crystal  space group  case  theory  result
Ba4SbPO  I4mm  -  r²SCAN+rVV10  volume 34.0 Å³ per atom
SrGa2(P2O7)2  P-1  at T = 600 K  r2SCAN meta-GGA  median free path (heat carriers) 3.2 nm; median speed (heat carriers) 2.7 km/s; median lifetime (heat carriers) 1.3 ps
Sr5Bi3  P63/mcm  -  r²SCAN+rVV10  highest mode slope 5.8 cm-1/GPa; highest mode Gruneisen parameter 1.10; least Gruneisen parameter of modes from 50 cm-1 0.5; bulk modulus 30 GPa
Sr2MnTiO6  P4/mmm  at T = 300 K  r²SCAN+U  frequency below which heat is carried in 100 nm grains (50%) 176 cm-1; frequency below which heat is carried in 100 nm grains (90%) 379 cm-1
SrPt2Ge2  P4/nmm  -  r2SCAN meta-GGA  percent change of axes for 1 percent of volume (a) 0.38; percent change of axes for 1 percent of volume (c) 0.24
CoCr2Se3S  Cm  -  r2SCAN meta-GGA  mean phonon frequency (Co) 132 cm-1; mean phonon frequency (Cr) 218 cm-1; mean phonon frequency (Se) 161 cm-1; mean phonon frequency (S) 271 cm-1
CaLa2S2F4  I4/mmm  -  r2SCAN meta-GGA  rms displacement along one axis at 298 K (Ca) 0.083 Å; rms displacement along one axis at 298 K (La) 0.073 Å; rms displacement along one axis at 298 K (S) 0.081 Å; rms displacement along one axis at 298 K (F) 0.100 Å
Mg4TiN4  P-1  -  r2SCAN meta-GGA  nearest neighbours (Ti–N) 1.89 Å; nearest neighbours (Mg–N) 2.05 Å